Simulation summary

According to r2SCAN+rVV10 with HSE06 band edges, antimony-site sulfur (S_Sb) in GaAlSb2 [P-4m2] (ordered alloy, elemental reference states for all atomic chemical potentials) (remark: not checked against measurements) has a formation energy for EF in the middle of the band gap of -0.45 eV and a ground-state defect charge for EF − EV = Eg/2 of 1 e.